| Formula | Space group | System | Functional | Result |
|---|---|---|---|---|
| Al2NP | No. 160 | (0001)-plane biaxial strain: -4.5%, cell clamped out of plane | rSCAN | strain energy 57.09 meV per atom; average in-plane stress (σ_xx + σ_yy)/2 (tensile > 0) -14.22 GPa |
| WRh5 | No. 189 | - | PET-OMAD-S (machine-learned potential) | cell volume per atom 13.7 Å3/atom |
| RaPdF6 | No. 166 | - | PET-MAD-S 1.6 (machine-learned potential) | formation energy from the elements -2.73 eV/atom |
| KTlSn2Br6 | R3 | - | hybrid DFT (HSE06) | B_0 5 GPa |